Calculated properties

Cd1 Ge6 Hg1 In6 O28 Sb2 (space group C2/m, monoclinic), O vacancy / a hydrogen-like model (on r2SCAN's band mass) (remark: a hydrogen-like estimate) / energy distance from the anion vacancy's deepest charge transition level to the closer band edge with the HSE06 hybrid functional: 0.01 eV / depth of the defect donor level from the conduction band edge (HSE06 hybrid functional): 0.00 eV
Er2 S3 (space group Pnma, orthorhombic), S vacancy / a hydrogen-like model (on r2SCAN's band mass) (remark: a hydrogen-like estimate; 4f levels left out) / energy distance from the anion vacancy's deepest charge transition level to the closer band edge with the HSE06 hybrid functional: 0.08 eV / depth of the defect donor level from the conduction band edge (HSE06 hybrid functional): 0.02 eV